{"formula": "CsBa2Cr2F11", "sg": "I4/mmm", "xc": "r²SCAN", "total magnetic moment per atom [μB/atom]": 0.00}
{"formula": "Ba(OCN)I", "sg": "Pnma", "xc": "r²SCAN", "total magnetic moment per atom [μB/atom]": 0.00}